Relaxed structures from a DFT study of La at the Σ3 (111)[1-10] symmetric tilt grain boundary in fcc Cu

They can include metastable forms and reference structures, such as a clean host or a free molecule. Learned potentials proposed many of the starting structures, and made any amorphous part.

A periodic cell (Cu143La), relaxed in r2SCAN with the first 12 atoms held:
144
Lattice="7.5851 -4.3793 0 7.5851 4.3793 0 0 0 24.7719" pbc="T T T"
Cu 5.057 -2.19 0
Cu 7.585 -2.19 0
Cu 10.113 -2.19 0
Cu 1.264 0 0
Cu 3.793 0 0
Cu 6.321 0 0
Cu 8.849 0 0
Cu 11.378 0 0
Cu 13.906 0 0
Cu 5.057 2.19 0
Cu 7.585 2.19 0
Cu 10.113 2.19 0
Cu 8.844 -2.917 2.05
Cu 2.522 -0.726 2.05
Cu 7.58 3.652 2.05
Cu 6.314 -2.916 2.051
Cu 5.051 -0.727 2.054
Cu 7.579 -0.727 2.054
Cu 10.109 -0.727 2.054
Cu 12.636 -0.726 2.054
Cu 3.788 1.464 2.05
Cu 6.316 1.462 2.054
Cu 8.843 1.461 2.05
Cu 11.372 1.463 2.054
Cu 7.572 -3.642 4.094
Cu 3.776 -1.451 4.095
Cu 6.307 -1.453 4.103
Cu 8.839 -1.459 4.096
Cu 11.37 -1.452 4.104
Cu 2.52 0.737 4.095
Cu 5.048 0.738 4.103
Cu 7.575 0.733 4.104
Cu 10.102 0.733 4.103
Cu 12.629 0.738 4.103
Cu 6.315 2.928 4.096
Cu 8.839 2.923 4.095
Cu 5.022 -2.169 6.142
Cu 7.565 -2.182 6.146
Cu 10.105 -2.181 6.147
Cu 1.251 0.008 6.132
Cu 3.781 0.013 6.146
Cu 8.835 -0.016 6.144
Cu 13.889 0.013 6.146
Cu 5.063 2.209 6.144
Cu 7.573 2.192 6.147
Cu 10.097 2.193 6.146
Cu 6.307 0.007 6.166
Cu 11.364 0.009 6.166
Cu 6.25 -2.879 8.156
Cu 8.83 -2.904 8.172
Cu 2.514 -0.721 8.172
Cu 5.024 -0.708 8.227
Cu 7.563 -0.738 8.229
Cu 10.099 -0.737 8.229
Cu 12.638 -0.707 8.229
Cu 8.831 1.412 8.158
Cu 3.824 1.5 8.158
Cu 6.32 1.476 8.229
Cu 11.342 1.477 8.227
Cu 7.562 3.658 8.172
Cu 7.471 -3.584 10.121
Cu 2.595 0.794 10.123
Cu 8.827 2.83 10.123
Cu 8.825 -1.494 10.314
Cu 3.731 -1.424 10.313
Cu 6.259 -1.432 10.28
Cu 11.393 -1.433 10.284
Cu 7.569 0.704 10.283
Cu 10.083 0.705 10.281
Cu 5.064 0.769 10.281
Cu 12.588 0.77 10.28
Cu 6.339 2.957 10.314
Cu 4.988 -2.15 12.387
Cu 7.438 -2.06 12.386
Cu 10.208 -2.059 12.387
La 1.234 0.017 12.387
Cu 6.291 0.015 12.386
Cu 8.822 -0.032 12.386
Cu 11.35 0.018 12.386
Cu 3.92 0.064 12.386
Cu 13.72 0.063 12.386
Cu 7.519 2.043 12.387
Cu 10.122 2.047 12.386
Cu 5.071 2.229 12.386
Cu 8.826 -1.493 14.459
Cu 3.73 -1.424 14.459
Cu 6.26 -1.433 14.492
Cu 11.393 -1.433 14.49
Cu 7.57 0.704 14.49
Cu 10.084 0.704 14.49
Cu 5.065 0.768 14.49
Cu 12.589 0.769 14.492
Cu 6.338 2.956 14.459
Cu 2.596 0.793 14.649
Cu 8.829 2.83 14.649
Cu 7.471 -3.584 14.654
Cu 5.024 -0.708 16.544
Cu 7.563 -0.739 16.544
Cu 10.099 -0.737 16.543
Cu 12.639 -0.706 16.544
Cu 6.32 1.476 16.543
Cu 11.342 1.478 16.544
Cu 6.251 -2.879 16.62
Cu 8.832 -2.904 16.601
Cu 2.514 -0.722 16.599
Cu 8.831 1.411 16.614
Cu 3.825 1.5 16.614
Cu 7.563 3.657 16.601
Cu 5.021 -2.169 18.631
Cu 7.566 -2.182 18.628
Cu 10.106 -2.18 18.626
Cu 1.251 0.008 18.64
Cu 3.781 0.014 18.624
Cu 6.306 0.008 18.605
Cu 8.835 -0.016 18.629
Cu 11.364 0.009 18.605
Cu 13.89 0.013 18.628
Cu 5.064 2.211 18.629
Cu 7.573 2.191 18.626
Cu 10.096 2.193 18.624
Cu 7.573 -3.642 20.678
Cu 6.307 -1.452 20.669
Cu 8.838 -1.459 20.677
Cu 11.37 -1.452 20.668
Cu 3.775 -1.45 20.677
Cu 2.52 0.738 20.677
Cu 5.048 0.739 20.668
Cu 7.574 0.733 20.668
Cu 10.101 0.733 20.668
Cu 12.629 0.739 20.669
Cu 6.315 2.929 20.677
Cu 8.838 2.923 20.677
Cu 6.314 -2.915 22.721
Cu 8.843 -2.917 22.722
Cu 2.521 -0.725 22.723
Cu 5.051 -0.726 22.718
Cu 7.579 -0.726 22.717
Cu 10.108 -0.726 22.718
Cu 12.635 -0.726 22.717
Cu 3.788 1.465 22.722
Cu 6.315 1.463 22.718
Cu 8.843 1.461 22.722
Cu 11.371 1.463 22.718
Cu 7.58 3.653 22.722

A periodic cell (Cu143La), relaxed in r2SCAN with the first 12 atoms held:
144
Lattice="7.5851 -4.3793 0 7.5851 4.3793 0 0 0 24.7719" pbc="T T T"
Cu 5.057 -2.19 0
Cu 7.585 -2.19 0
Cu 10.113 -2.19 0
Cu 1.264 0 0
Cu 3.793 0 0
Cu 6.321 0 0
Cu 8.849 0 0
Cu 11.378 0 0
Cu 13.906 0 0
Cu 5.057 2.19 0
Cu 7.585 2.19 0
Cu 10.113 2.19 0
Cu 5.047 -0.724 2.049
Cu 10.109 -0.732 2.05
Cu 7.584 3.655 2.05
Cu 6.314 -2.915 2.056
Cu 8.843 -2.916 2.05
Cu 2.524 -0.729 2.051
Cu 7.578 -0.727 2.056
Cu 12.639 -0.726 2.056
Cu 3.79 1.464 2.051
Cu 6.318 1.464 2.055
Cu 8.845 1.461 2.056
Cu 11.372 1.461 2.055
Cu 7.574 -3.639 4.101
Cu 3.781 -1.459 4.1
Cu 8.835 -1.455 4.101
Cu 11.374 -1.454 4.101
Cu 6.292 -1.443 4.094
Cu 2.52 0.735 4.088
Cu 5.05 0.739 4.1
Cu 7.576 0.735 4.114
Cu 10.105 0.713 4.096
Cu 12.633 0.735 4.114
Cu 6.331 2.936 4.096
Cu 8.843 2.92 4.101
Cu 7.521 -2.153 6.113
Cu 10.099 -2.177 6.13
Cu 1.246 0.006 6.13
Cu 3.782 0.006 6.129
Cu 10.099 2.143 6.114
Cu 5.09 2.225 6.114
Cu 5.028 -2.177 6.176
Cu 6.295 0.019 6.176
Cu 8.831 -0.008 6.177
Cu 11.368 -0.007 6.177
Cu 13.903 0.019 6.177
Cu 7.586 2.202 6.177
Cu 8.745 -2.859 8.086
Cu 2.512 -0.819 8.087
Cu 3.861 1.518 8.087
Cu 6.277 -2.89 8.235
Cu 7.538 -0.706 8.235
Cu 12.655 -0.707 8.236
Cu 8.836 1.437 8.236
Cu 11.357 1.437 8.234
Cu 6.33 1.489 8.234
Cu 10.095 -0.753 8.256
Cu 5.014 -0.705 8.255
Cu 7.596 3.677 8.256
Cu 7.408 -3.632 10.335
Cu 3.842 -1.584 10.331
Cu 6.295 -1.444 10.336
Cu 8.746 -1.315 10.335
Cu 11.44 -1.312 10.333
Cu 5.189 0.749 10.331
Cu 7.561 0.741 10.33
Cu 10.091 0.738 10.336
Cu 12.621 0.745 10.33
Cu 8.753 2.792 10.333
Cu 6.303 2.935 10.336
La 2.505 0.743 10.354
Cu 5.055 -2.192 12.435
Cu 7.581 -2.187 12.431
Cu 6.322 0.003 12.435
Cu 8.819 0.045 12.436
Cu 11.356 0.045 12.434
Cu 13.852 0.004 12.435
Cu 5.007 2.189 12.428
Cu 7.535 2.186 12.434
Cu 10.089 2.233 12.429
Cu 10.087 -2.057 12.587
Cu 1.136 -0.043 12.587
Cu 3.868 -0.043 12.586
Cu 7.538 -3.615 14.549
Cu 3.767 -1.481 14.545
Cu 6.284 -1.439 14.504
Cu 8.797 -1.436 14.549
Cu 11.389 -1.436 14.546
Cu 2.508 0.742 14.525
Cu 7.564 0.741 14.505
Cu 10.093 0.723 14.503
Cu 12.621 0.743 14.505
Cu 5.062 0.763 14.546
Cu 6.316 2.941 14.503
Cu 8.834 2.899 14.546
Cu 6.297 -2.901 16.576
Cu 8.835 -2.911 16.579
Cu 2.513 -0.723 16.578
Cu 5.035 -0.717 16.571
Cu 7.557 -0.718 16.575
Cu 10.099 -0.728 16.574
Cu 12.638 -0.716 16.574
Cu 3.779 1.47 16.578
Cu 6.314 1.477 16.573
Cu 8.835 1.456 16.574
Cu 11.359 1.457 16.573
Cu 7.576 3.661 16.574
Cu 5.039 -2.179 18.622
Cu 7.57 -2.181 18.624
Cu 10.101 -2.183 18.627
Cu 1.252 0.008 18.627
Cu 3.778 0.008 18.626
Cu 6.303 0.01 18.622
Cu 8.835 0.005 18.623
Cu 11.363 0.005 18.622
Cu 13.895 0.01 18.623
Cu 5.045 2.2 18.622
Cu 7.573 2.2 18.622
Cu 10.099 2.195 18.622
Cu 7.575 -3.643 20.672
Cu 3.78 -1.454 20.673
Cu 6.309 -1.453 20.673
Cu 8.839 -1.454 20.672
Cu 11.368 -1.453 20.673
Cu 2.518 0.736 20.674
Cu 5.046 0.738 20.673
Cu 7.574 0.737 20.667
Cu 10.102 0.735 20.674
Cu 12.631 0.736 20.668
Cu 6.311 2.927 20.674
Cu 8.839 2.925 20.673
Cu 6.314 -2.917 22.718
Cu 8.843 -2.916 22.719
Cu 2.522 -0.726 22.72
Cu 5.05 -0.726 22.72
Cu 7.58 -0.725 22.718
Cu 10.108 -0.727 22.72
Cu 12.635 -0.725 22.719
Cu 3.786 1.463 22.72
Cu 6.316 1.463 22.72
Cu 8.842 1.464 22.719
Cu 11.373 1.463 22.72
Cu 7.58 3.653 22.719

A slab (Cu143La), relaxed in r2SCAN with the first 12 atoms held:
144
Lattice="7.5851 -4.3793 0 7.5851 4.3793 0 0 0 35.64" pbc="T T F"
Cu 5.057 -2.19 18.85
Cu 7.586 -2.19 18.85
Cu 10.114 -2.19 18.85
Cu 1.265 0 18.85
Cu 3.793 0 18.85
Cu 6.322 0 18.85
Cu 8.85 0 18.85
Cu 11.378 0 18.85
Cu 13.907 0 18.85
Cu 5.057 2.189 18.85
Cu 7.586 2.189 18.85
Cu 10.114 2.189 18.85
Cu 5.055 -2.187 6.486
Cu 7.584 -2.187 6.485
Cu 10.112 -2.187 6.484
Cu 1.262 0.003 6.485
Cu 3.791 0.003 6.485
Cu 6.32 0.003 6.485
Cu 8.848 0.003 6.485
Cu 11.376 0.003 6.484
Cu 13.905 0.003 6.485
Cu 5.056 2.193 6.485
Cu 7.584 2.193 6.485
Cu 10.112 2.193 6.485
Cu 7.582 -3.646 8.527
Cu 3.79 -1.456 8.527
Cu 6.319 -1.457 8.526
Cu 8.847 -1.457 8.526
Cu 11.375 -1.457 8.526
Cu 2.526 0.734 8.527
Cu 5.054 0.733 8.526
Cu 7.583 0.733 8.527
Cu 10.111 0.733 8.526
Cu 12.639 0.733 8.527
Cu 6.319 2.923 8.526
Cu 8.847 2.923 8.527
Cu 6.321 -2.918 10.586
Cu 8.85 -2.918 10.586
Cu 2.529 -0.728 10.585
Cu 5.058 -0.729 10.585
Cu 7.586 -0.729 10.585
Cu 10.114 -0.728 10.585
Cu 12.643 -0.729 10.585
Cu 3.793 1.461 10.585
Cu 6.322 1.461 10.585
Cu 8.851 1.461 10.585
Cu 11.378 1.461 10.585
Cu 7.586 3.651 10.585
Cu 10.113 -2.188 12.649
Cu 1.264 0.002 12.649
Cu 3.792 0.002 12.649
Cu 5.056 2.191 12.65
Cu 5.056 -2.188 12.65
Cu 7.585 -2.187 12.651
Cu 6.321 0.002 12.65
Cu 8.85 0.002 12.65
Cu 11.378 0.002 12.65
Cu 13.905 0.002 12.65
Cu 7.585 2.191 12.65
Cu 10.113 2.192 12.651
Cu 7.583 -3.647 14.716
Cu 3.79 -1.457 14.716
Cu 6.319 -1.458 14.716
Cu 8.848 -1.458 14.716
Cu 11.375 -1.457 14.716
Cu 2.526 0.732 14.715
Cu 5.054 0.732 14.716
Cu 7.583 0.733 14.717
Cu 10.111 0.732 14.716
Cu 12.64 0.732 14.717
Cu 6.318 2.922 14.716
Cu 8.847 2.922 14.716
Cu 6.318 -2.917 16.78
Cu 8.847 -2.918 16.779
Cu 2.526 -0.727 16.78
Cu 5.055 -0.728 16.78
Cu 7.583 -0.729 16.78
Cu 10.11 -0.728 16.78
Cu 12.638 -0.728 16.781
Cu 3.789 1.462 16.779
Cu 6.318 1.461 16.78
Cu 8.847 1.462 16.78
Cu 11.375 1.462 16.78
Cu 7.582 3.651 16.78
Cu 6.323 -2.922 20.918
Cu 8.852 -2.921 20.921
Cu 2.529 -0.729 20.921
Cu 5.058 -0.731 20.92
Cu 7.587 -0.731 20.918
Cu 10.113 -0.73 20.92
Cu 12.639 -0.731 20.919
Cu 3.791 1.458 20.921
Cu 6.32 1.457 20.919
Cu 8.849 1.462 20.919
Cu 11.379 1.461 20.919
Cu 7.585 3.649 20.92
Cu 7.588 -3.651 22.986
Cu 3.791 -1.457 22.986
Cu 6.323 -1.462 22.98
Cu 8.851 -1.463 22.986
Cu 11.375 -1.462 22.986
Cu 2.528 0.73 22.996
Cu 5.053 0.728 22.986
Cu 7.585 0.729 22.981
Cu 10.114 0.732 22.98
Cu 12.642 0.73 22.982
Cu 6.318 2.917 22.98
Cu 8.85 2.922 22.985
Cu 5.056 -2.188 25.04
Cu 6.319 -0.001 25.039
Cu 8.854 -0.006 25.041
Cu 11.379 -0.005 25.041
Cu 13.912 -0.002 25.04
Cu 7.59 2.191 25.04
Cu 7.592 -2.194 25.053
Cu 10.116 -2.196 25.066
Cu 1.27 0 25.065
Cu 3.789 0.001 25.065
Cu 5.053 2.185 25.055
Cu 10.116 2.195 25.055
Cu 6.309 -2.91 27.093
Cu 5.05 -0.727 27.099
Cu 7.57 -0.725 27.093
Cu 10.114 -0.737 27.1
Cu 12.657 -0.727 27.094
Cu 8.854 1.444 27.093
Cu 11.375 1.444 27.094
Cu 6.333 1.469 27.094
Cu 7.591 3.651 27.099
Cu 8.862 -2.927 27.157
Cu 2.528 -0.713 27.16
Cu 3.778 1.451 27.16
Cu 7.522 -3.663 29.129
Cu 3.838 -1.511 29.129
Cu 8.829 -1.399 29.129
Cu 11.401 -1.397 29.134
Cu 5.123 0.715 29.13
Cu 8.806 2.868 29.133
Cu 6.332 -1.467 29.175
Cu 7.587 0.729 29.168
Cu 10.114 0.741 29.178
Cu 12.643 0.728 29.168
Cu 6.312 2.912 29.178
La 2.529 0.728 30.353
